DFT results

DFT (r2SCAN) run on Ru2P [Pnma], no spin finished: E_f = -0.4 eV/atom
DFT (r2SCAN) run on orthorhombic BaCl3Li [Imma] finished: E_f = -2.6 eV/atom
DFT (r2SCAN) run on orthorhombic Au2Nb [Immm] finished: E_f = -0.1 eV/atom
DFT-PBEsol run on trigonal F6K2Po [P-31m] finished: E_f = -2.5 eV/atom
r2SCAN+rVV10 run on rhombohedral Ba2CuF2Sb [R3m] finished: E_f = -2.5 eV/atom
DFT (r2SCAN) run on Lu2NbRu2Os [P4/mmm] finished: E_f = -0.4 eV/atom
DFT (r2SCAN) run on β-lanthanum scandium borate finished: E_f = -3.3 eV/atom
r2SCAN+rVV10 run on hexagonal SiThZn [P63/mmc] finished: E_f = -0.7 eV/atom
DFT-PBEsol run on cubic CuSSe [P213] finished: E_f = -0.1 eV/atom
DFT (r2SCAN) run on rhombohedral AlCaIr2 [R-3m] finished: E_f = -0.7 eV/atom
r2SCAN+rVV10 run on matlockite-type barium fluorochloride finished: E_f = -3.7 eV/atom
r2SCAN+rVV10 run on Zr(SCN)2S [P1] finished: E_f = -0.4 eV/atom
optB86b-vdW run on IrSbTe [P213] finished: E_f = -0.4 eV/atom
r2SCAN+rVV10 run on I-copper tungsten sulfide finished: E_f = -0.5 eV/atom
r2SCAN+rVV10 run on KAuBr3 [C2/m] finished: E_f = -0.9 eV/atom
DFT (r2SCAN) run on orthorhombic Ag3Sn [Pmm2] finished: E_f = 0.1 eV/atom [observed: Ag3Sn (Pmmn): formation enthalpy = -16.8 kJ/mol (298 K)]
DFT (r2SCAN) run on CsCd5Tl4 [P6mm] finished: E_f = 0.0 eV/atom
hybrid DFT (HSE06) run on trigonal AuSbTe2 [P3m1] finished: E_f = -0.1 eV/atom
r2SCAN+rVV10 run on hexagonal AgNd3S7Si [P63] finished: E_f = -1.8 eV/atom
r2SCAN+rVV10 run on orthorhombic IO2Ta [Cmcm] finished: E_f = -2.3 eV/atom
DFT (r2SCAN) run on tetragonal Be4CaSi4Y [P4/mmm] finished: E_f = -0.3 eV/atom
DFT-PBE run on trigonal Au3Ba2Cs [P-3m1] finished: E_f = -0.5 eV/atom
DFT (r2SCAN) run on rhombohedral BaCeO3 [R-3c] finished: E_f = -3.4 eV/atom [observed: BaCeO3 (perovskite, Pnma): formation enthalpy = -1688.6 kJ/mol (powder, 298 K, solution calorimetry)]
DFT-PBE run on La2RuON2 [Imm2] finished: E_f = -1.5 eV/atom